Computed values

melt-quenched amorphous InGaZnO$_4$ (quench rate 270 K/ps), O atom (bonded to 1 In and 2 Ga; 3.10 Å from the defect) at an O vacancy (charge 0; the missing O was bonded to 2 Ga and 1 Zn; nearest metals Zn at 1.6 Å, Ga at 1.8 Å, Ga at 1.8 Å, Zn at 3.2 Å and In at 3.4 Å)
functional: r²SCAN
remark: such values missed their lab check; a learned potential made the glass
electric quadrupole coupling constant C_Q of the O-17 nucleus: 5.76 MHz
quadrupolar asymmetry parameter η$_Q$: 0.17